Calculated properties

YLaSe3 (Pnma), treated as non-magnetic
functional: r²SCAN+rVV10
formation energy: -2.29 eV per atom

SnGaInZnN4 (P-421m)
functional: r2SCAN
formation energy: -0.17 eV per atom

SnNb3CsSb4 (P6/mmm)
functional: r²SCAN+rVV10
formation energy: -0.38 eV per atom

Pd6AsS (P21/c)
functional: HSE06
formation energy: -0.41 eV per atom

Cr9Si2O15(CH3)2(BO3) (P-3)
functional: r²SCAN+U+rVV10
formation energy: -1.98 eV per atom

CsCl-type nickel beryllide
functional: r2SCAN
formation energy: -0.46 eV per atom

Sn6Fe4Mn2Mg (Cmmm)
functional: r2SCAN
formation energy: 0.02 eV per atom

Bi2Si4O11 (P2/c)
functional: r2SCAN
formation energy: -2.45 eV per atom

Li4Ca2FeSiO8 (P-42m)
functional: r²SCAN+U
formation energy: -2.55 eV per atom

Pd5HgP (P4/mmm)
functional: r2SCAN
formation energy: -0.41 eV per atom

PdMnTeO6 (P-31c)
functional: HSE06
formation energy: -1.01 eV per atom

LiB4 (I-42m)
functional: r2SCAN
formation energy: 0.19 eV per atom

AlYS3 (Pnma)
functional: r2SCAN
formation energy: -1.80 eV per atom

BiPt2Nd2Pr3 (Pna21)
functional: r2SCAN
formation energy: -0.90 eV per atom

Al4Na3KTe6 (C2/m)
functional: r2SCAN
formation energy: -0.83 eV per atom

Fe3Pt2Al (P2/m)
functional: r2SCAN
formation energy: -0.40 eV per atom

PdMg2F6 (P42/mnm)
functional: r2SCAN
formation energy: -3.01 eV per atom

Zr3GeO8 (I-42m)
functional: PBEsol
formation energy: -3.08 eV per atom

Al44MgThSi14 (P4/m)
functional: PBEsol
formation energy: 0.07 eV per atom

AgYF4 (Pnma)
functional: r2SCAN
formation energy: -3.39 eV per atom

tantalum carbosulfide (Ta2CS2) (P-3c1)
functional: r²SCAN+rVV10
formation energy: -1.07 eV per atom

NiTa (R-3m)
functional: r2SCAN
formation energy: -0.26 eV per atom

La2O6 (R-3c)
functional: r2SCAN
formation energy: -2.25 eV per atom

Ir4Ba3Ge16 (I4/mmm)
functional: r²SCAN+rVV10
formation energy: -0.40 eV per atom

FeMgTbBaO5 (P4mm)
functional: HSE06
formation energy: -2.75 eV per atom

AgBa2Li3Te4 (P-3m1)
functional: r²SCAN+rVV10
formation energy: -1.37 eV per atom

Nb2Hg2O7 (C2/c)
functional: r2SCAN
formation energy: -1.98 eV per atom

PrClF2 (P-3m1)
functional: r²SCAN+rVV10
formation energy: -3.91 eV per atom

Ti2Si3S (Cmcm)
functional: r2SCAN
formation energy: -0.80 eV per atom

CuLi2P (F-43m)
functional: HSE06
formation energy: -0.58 eV per atom

KNa3Mg4H12 (Im-3)
functional: r2SCAN
formation energy: -0.31 eV per atom

MoWPb2O8 (I-4)
functional: r²SCAN+rVV10
formation energy: -2.06 eV per atom